Calculations on LaMoN2 (P4/mmm) with vdW-DF-C09 yield a density of states within about 0.2 eV of the Fermi energy of 0.336 states/eV per atom and a mean Fermi speed of 6.507 10⁵ m/s.
Calculations on AsBGaSb (Pmm2) (under 1.5 GPa pressure) with OFR2 yield a density of states within about 0.2 eV of the Fermi energy of 0.034 states/eV per atom.
With TPSS, we obtain for IrRh3 (Pm-3m) a density of states within about 0.2 eV of the Fermi energy of 1.272 states/eV per atom and a mean Fermi speed of 5.069 10⁵ m/s.
With DFT-r2SCAN, we obtain for Cd2PdCuP2 (P-6m2) a density of states within about 0.2 eV of the Fermi energy of 0.347 states/eV per atom.
Calculations on C2InNb4O (P-6m2) with DFT-PBEsol yield a density of states within about 0.2 eV of the Fermi energy of 0.393 states/eV per atom, a G_Hill of 90.51 GPa, a Young's modulus E in the Hill approximation of 235.7 GPa, an elastic stiffness constant C11 of 333.1 GPa, an elastic stiffness constant C12 of 111.4 GPa and an elastic stiffness constant C13 of 144.3 GPa.
With WC, we obtain for CuLiMgZn (F-43m) a density of states within about 0.2 eV of the Fermi energy of 0.311 states/eV per atom and a mean Fermi speed of 10.81 10⁵ m/s.
Calculations on AsBiLa2 (R-3m) with DFT-r2SCAN yield a density of states within about 0.2 eV of the Fermi energy of 0.090 states/eV per atom.
Calculations on B19 VPt (Pmma) (+0.8% uniaxial strain along [010]) with DFT-r2SCAN yield a density of states within about 0.2 eV of the Fermi energy of 0.969 states/eV per atom, a mean Fermi speed of 3.242 10⁵ m/s, a ΔE vs. the undeformed cell of 1.254 meV/atom and a σ_uniaxial (tensile > 0) of 3.724 GPa.
With DFT (LDA), we obtain for Ag2Cu3Zn (P4/mmm) a density of states within about 0.2 eV of the Fermi energy of 0.286 states/eV per atom.
Calculations on Ge2TaW2Zr (P4mm) with r²SCAN-L yield a density of states within about 0.2 eV of the Fermi energy of 0.709 states/eV per atom.
Calculations on CaIrZn (Imma) with DFT-PBEsol yield a density of states within about 0.2 eV of the Fermi energy of 0.722 states/eV per atom, a G_Hill of 46.53 GPa, a Young's modulus E in the Hill approximation of 122.9 GPa, a Drude plasma energy ħω_p averaged over directions of 3.740 eV, a direction-averaged ρλ of 14.64 10⁻¹⁶ Ω m² and a Poisson's ratio (Hill) of 0.321.
Calculations on AgSn (Amm2) with DFT (LDA) yield a density of states within about 0.2 eV of the Fermi energy of 0.332 states/eV per atom.
Calculations on Sc6Ga2O (Fm-3m) (on the lattice of Sc6Al2O) with HSEsol yield a density of states within about 0.2 eV of the Fermi energy of 0.828 states/eV per atom.
With AM05, we obtain for Mo2NbW (P4/mmm) a density of states within about 0.2 eV of the Fermi energy of 0.470 states/eV per atom and a mean Fermi speed of 7.367 10⁵ m/s.
With r²SCAN+SOC, we obtain for TiMo2Pt2Al3 (P4mm) a density of states within about 0.2 eV of the Fermi energy of 0.487 states/eV per atom.
With vdW-DF-cx, we obtain for IrMg3Sc4 (P4/mmm) a density of states within about 0.2 eV of the Fermi energy of 0.926 states/eV per atom.
Calculations on CoSe2Ti6 (P-62m) with DFT-r2SCAN yield a density of states within about 0.2 eV of the Fermi energy of 0.644 states/eV per atom.
Calculations on NbPtRhRu (Pmmm) with DFT-r2SCAN yield a density of states within about 0.2 eV of the Fermi energy of 0.493 states/eV per atom, a mean Fermi speed of 5.470 10⁵ m/s, a Drude plasma energy ħω_p averaged over directions of 5.465 eV and a direction-averaged ρλ of 10.53 10⁻¹⁶ Ω m².
Calculations on Ga2ScZn4Zr (P-6m2) with HSEsol yield a density of states within about 0.2 eV of the Fermi energy of 0.372 states/eV per atom.
With DFT-r2SCAN, we obtain for Ag3Al (I4/mmm) a density of states within about 0.2 eV of the Fermi energy of 0.297 states/eV per atom, a mean Fermi speed of 12.03 10⁵ m/s, a Drude plasma energy ħω_p averaged over directions of 8.754 eV, an ωp (basal plane) of 8.879 eV, a bare c-axis plasma frequency ωp,c of 8.499 eV and a direction-averaged ρλ of 8.481 10⁻¹⁶ Ω m².
Calculations on W2Ti2Si3Ge (Pm) with HISS yield a density of states within about 0.2 eV of the Fermi energy of 0.391 states/eV per atom.
With r²SCAN+SOC, we obtain for C2SiTa2W (I4mm) a density of states within about 0.2 eV of the Fermi energy of 0.403 states/eV per atom.
Calculations on CuGeNb2 (P4/mmm) with DFT-HSE06 yield a density of states within about 0.2 eV of the Fermi energy of 0.325 states/eV per atom, a mean Fermi speed of 6.302 10⁵ m/s, a G_Hill of 62.76 GPa, a Young's modulus E in the Hill approximation of 168.3 GPa, an elastic stiffness constant C11 of 205.7 GPa and an elastic stiffness constant C12 of 174.9 GPa.
Calculations on AsInSSn (R3m) with OFR2 yield a density of states within about 0.2 eV of the Fermi energy of 0.147 states/eV per atom.
With DFT-HSE06, we obtain for B19 NiTi (Pmma) a density of states within about 0.2 eV of the Fermi energy of 0.420 states/eV per atom and a mean Fermi speed of 4.469 10⁵ m/s.
With r²SCAN-L, we obtain for CCdHf2 (R3m) a density of states within about 0.2 eV of the Fermi energy of 0.539 states/eV per atom and a mean Fermi speed of 3.825 10⁵ m/s.
Calculations on Bi2SnZn (I-42d) ([001] axis strained by +1.5%, remaining dimensions unchanged) with r²SCAN+SOC yield a density of states within about 0.2 eV of the Fermi energy of 0.118 states/eV per atom, a ΔE vs. the undeformed cell of 1.281 meV/atom and a σ_uniaxial (tensile > 0) of 0.775 GPa.
Calculations on Ta3NbRe2 (P4/mmm) with HISS yield a density of states within about 0.2 eV of the Fermi energy of 0.331 states/eV per atom.
Calculations on PtS4Se2V2 (C2/m) with rVV10 yield a density of states within about 0.2 eV of the Fermi energy of 0.448 states/eV per atom, a spin polarization near the Fermi level of 35.59 % and a maximum atom-resolved spin moment of 1.034 μ_B.
With DFT-r2SCAN, we obtain for YZr3N4 (Pm-3m) a density of states within about 0.2 eV of the Fermi energy of 0.282 states/eV per atom, a G_Hill of 162.9 GPa, a Young's modulus E in the Hill approximation of 398.1 GPa, an elastic stiffness constant C11 of 499.1 GPa, an elastic stiffness constant C12 of 108.2 GPa and an elastic stiffness constant C44 of 144.3 GPa.
With HISS, we obtain for AsCu3Te4 (I-42m) a density of states within about 0.2 eV of the Fermi energy of 0.086 states/eV per atom.
Calculations on LiO6RuSb2 (R3) with DFT (LDA) (remark: doubtful: it relaxed to a cell whose proportions differ from the given one's by over 8%) yield a density of states within about 0.2 eV of the Fermi energy of 0.388 states/eV per atom.